FeB-type LaSi by r2SCAN meta-GGA → density ρ 5.35 g cm⁻³, decomposition energy ΔEd (compound minus competing phases) -28 meV per atom, E_coh 5.10 eV atom⁻¹, DOS at the Fermi level 0.70 per eV per atom; vs experiment: density = 5.43 g/cm³ (X-ray)